First-principles data

When the point defect Rh$_{Sn}$ in A15 SnV$_3$ (x_Rh = 25%) is calculated with DFT (r2SCAN), the DOS near E$_F$ (about ±0.4 eV) is 1.186 states/eV per atom.
We ran DFT (PBEsol) on the (100) Rh$_2$Ca$_2$Sb surface (space group C2/c) (14.4 Å thick film) and found that its DOS near E$_F$ (about ±0.2 eV) is 0.400 states/eV per atom.
When the (100) Li$_2$CsSb surface (space group Pmmn) (14.3 Å thick film) is calculated with DFT (r2SCAN), the conduction band minimum below the vacuum level is 2.05 eV.
We ran SOGGA on Br substituting for S in KNaS (space group Pnma) (1 in 8) and found that its substitutional energy is 0.76 eV.
We ran SOGGA on Ga$_3$PtFe$_2$U$_3$ (space group P-6) and found that its E$_{form}$ is -0.31 eV per atom.
We ran hybrid DFT (HSE06) on the (010) surface of W2CoNi (space group C2/m) (4.2 Å film) (remark: doubtful: it includes the strain energy of another functional's geometry) and found that its surface energy γ is 2.00 J/m2.
When the (110) surface of LiAuS2 (space group C2/m) (12.6 Å film) is calculated with HSEsol, the conduction band minimum below the vacuum level is 4.44 eV.
When CoIr (space group I4$_1$/amd) is calculated with PET-OMat-S (machine-learned potential), the min. optical phonon freq. at Γ (imag. as negative) is 138.3 cm-1.
When Al$_2$In$_4$P$_3$Sb$_2$As (space group R3) is calculated with hybrid DFT (HSE06), the computed band-gap energy is 0.46 eV.
We ran hybrid DFT (HSE06) on the (010) NiZrGe surface (space group Pnma) (7.7 Å thick film) and found that its DOS near E$_F$ (about ±0.2 eV) is 0.501 states/eV per atom.
We ran hybrid DFT (HSE06) on the neutral point defect Cd$_{i}$ in CdPb$_2$SSe$_2$ (space group Imm2) (calculated in a cell of 30 atoms) and found that its computed largest energy gap near the Fermi level is 0.284 eV and its computed E$_{gap}$ (HOMO-LUMO) is 0.284 eV.
We ran DFT (PBEsol) on the (11-20) surface of MgZr3Rh4 (space group R-3m) (9.1 Å film) and found that its electron work function is 4.14 eV.
When the (110) Zn$_2$ZrSc surface (space group Fm-3m) (4.7 Å thick film) is calculated with OFR2, the electron work function is 3.42 eV.
We ran SG4 on the point defect Ag$_{Ir}$ in In$_6$Ir (space group P4/mmm) (1 of 4 replaced) and found that its DOS near E$_F$ (about ±0.4 eV) is 0.490 states/eV per atom.
When Ir$_6$MnTi$_5$ (space group P2/m) is calculated with HISS (remark: not the ground state), the computed band-gap energy is 0.00 eV.
When the (101) Pd$_2$Pt$_4$Mg$_2$B surface (space group I4/mmm) (4.6 Å thick film) is calculated with r2SCAN+rVV10, the computed band-gap energy is 0.00 eV.